First-principles data

compound	case	functional	remark	result
ferroelectric orthorhombic hafnium(IV) oxide	Mg–Si complex (Mg_Hf–Si_Hf), charge -1, spin 1/2, about C1 symmetry, nucleus: O with 1 Mg at 2.03 Å and 2 Hf at 2.04 to 2.11 Å, 2.98 Å from the atom with the most spin	PBEsol on HSE06 geometries	this charge is never the stable one; the electron may be partly the host's own	isotropic hyperfine parameter a for ¹⁷O -3.87 MHz; axial component of the ¹⁷O hyperfine tensor, (A∥ − A_iso)/2 -5.28 MHz; e²qQ/h for ¹⁷O 1.17 MHz; integrated spin magnetization in the atom's Voronoi volume 0.033 electrons
α-aluminum(III) oxide	Be at the Al position, charge +2, spin 3/2, about C3 symmetry, nucleus: O with 3 Al at 1.89 to 2.00 Å, with the most spin, mean of 3 alike	DD-PBE0 on HSE06 geometries	-	isotropic hyperfine parameter a for ¹⁷O -20.4 MHz; axial component of the ¹⁷O hyperfine tensor, (A∥ − A_iso)/2 -41.6 MHz; e²qQ/h for ¹⁷O -13.2 MHz; integrated spin magnetization in the atom's Voronoi volume 0.822 electrons
baddeleyite (zirconium(IV) oxide)	C–Sr complex (C_O–Sr_Zr), charge -1, spin 1/2, on the O site with 3 Zr at a mean 2.09 Å, about C1 symmetry, nucleus: O with 3 Zr at 2.07 to 2.10 Å, 2.76 Å from the atom with the most spin	r²SCAN on HSE06 geometries	in a test radical the isotropic part was over 25% off the all-electron value	isotropic hyperfine parameter a for ¹⁷O -15.9 MHz; axial component of the ¹⁷O hyperfine tensor, (A∥ − A_iso)/2 -4.81 MHz